At the HSE06 hybrid DFT level, LaGd7Ga8O24 (Cm, No. 8) shows a calculated band gap with spin-orbit coupling of 5.60 eV.
According to r²SCAN+rVV10, ZnInAsSe (Pmn21) has a calculated band gap of 0.7 eV.
According to HSE06 hybrid DFT, Al16Ti7TcO40 (Fmm2, No. 42) has a calculated band gap of 3.0 eV.
According to r2SCAN meta-GGA, the CoOs2B2(3 0 1) surface (P4/mbm, No. 127) has a surface energy of 2.5 J/m2.